Simulation summary

Formula & System & Functional & Remark & C_Q(⁶⁷Zn) [MHz] \\
\hline
amorphous form of InGaZnO$_4$ & Zn atom (bonded to 4 O at 1.88 to 2.12 Å), defect-free, quenched sample 7 & HSE06 on r²SCAN geometries & such values missed their lab check; a learned potential made the glass & 31.3 \\